Compound, Symmetry, System, Method, Remark, Result
tetragonal Y5CSe4, I4/m, -, DFT (PBEsol), -, volume per atom 21.8 Å^3/atom
tetragonal Sc3IrRhPb intermetallic, I4/mmm, ordered I4/mmm structure with 100% unlike-atom pairs, DFT-LDA, doubtful: it includes the strain energy of another functional's geometry, ΔE_f -0.81 eV per atom